Calculated properties

r²SCAN run on hexagonal Cu3P, tin substituting for phosphorus, 1 of 6 replaced finished: substitution energy = 0.96 eV
HSE06 run on NbTi3O8 (Cm), phosphorus substituting for oxygen (site 3 of 8), 1 of 24 replaced (remark: doubtful: it includes the strain energy of another functional's geometry) finished: substitution energy = 6.21 eV
HSE06 run on MgY6Ru5 (C2/m), silver substituting for ruthenium (site 3 of 3), 1 of 10 replaced (remark: doubtful: it includes the strain energy of another functional's geometry) finished: substitution energy = 0.02 eV
HSE06 run on Mg2Ni3O8 (C2/m), Cl substituting for O (next to 1 Mg and 2 Ni), 1 in 16 (remark: doubtful: it includes the strain energy of another functional's geometry) finished: substitution energy = 1.17 eV
MS0 run on mullite-type Bi2Al4O9, germanium substituting for oxygen (site 3 of 4), 1 of 18 replaced (remark: doubtful: it includes the strain energy of another functional's geometry) finished: substitution energy = 9.63 eV
PET-OMat-S (machine-learned potential) run on Y2ZrSb3 (I4/mmm), phosphorus substituting for antimony (next to 2 Y and 4 Zr), 1 of 15 replaced finished: substitution energy = -1.32 eV
r²SCAN run on RbLiCrO4 (P6_3), mercury substituting for lithium, 1 of 6 replaced finished: substitution energy = 4.70 eV
r2SCAN+D3(BJ) run on Cd6ZnSTe6 (P1), gallium substituting for cadmium (site 3 of 6), 1 of 12 replaced (remark: doubtful: it includes the strain energy of another functional's geometry) finished: substitution energy = 1.19 eV
r²SCAN run on MgMnPt2 (P4/mmm), zinc substituting for manganese, 1 of 8 replaced (remark: not the ground state; doubtful: it includes the strain energy of another functional's geometry) finished: substitution energy = 0.05 eV
r2SCAN+SOC run on Si2C (I-4m2), gallium substituting for silicon (next to 4 C), 1 of 20 replaced finished: substitution energy = 0.00 eV
PBEsol run on cubic Zr3N4, rhenium substituting for zirconium, 1 of 12 replaced finished: substitution energy = 5.56 eV
PBEsol+D3(BJ) run on InGeTe (R-3m), lead substituting for indium, 1 of 8 replaced (remark: doubtful: it includes the strain energy of another functional's geometry) finished: substitution energy = 0.96 eV